Ba2AgPaS5 [Cmc2_1]
functional: r2SCAN+rVV10
average atomic basin volume of silver from Bader analysis: 21.0 Å3
average atomic basin volume of barium from Bader analysis: 26.4 Å3
average atomic basin volume of protactinium from Bader analysis: 19.0 Å3
average atomic basin volume of sulfur from Bader analysis: 28.9 Å3

Ta2NiSe7 [C2/m]
functional: r2SCAN+rVV10
average partial charge on nickel by Bader partitioning: 0.37 e
average partial charge on tantalum by Bader partitioning: 1.84 e
average partial charge on selenium by Bader partitioning: -0.58 e

ScTa5C4 [C2/m]
functional: r²SCAN
R at λ = 450 nm: 45 %
R at λ = 550 nm: 51 %
R at λ = 633 nm: 51 %
R at λ = 650 nm: 52 %

Fe10O11 [P-1]
functional: r2SCAN+U
pressure derivative of the band gap: -7.1 meV/GPa
calculated change in band gap per unit volumetric strain: 1.17 eV
volume scaling exponent of the magnetic moment: 0.12
bulk modulus (K): 166 GPa